kappa-Zr9Mo4O3 | r²SCAN | crystal density 7.55 g/cc | energy above the lowest-energy combination of other phases -3 meV per atom | cohesive energy per atom 6.32 eV/atom | DOS(EF) 0.62 per eV per atom
CrTi3S6 (R-3) | r²SCAN | incompressibility 65 GPa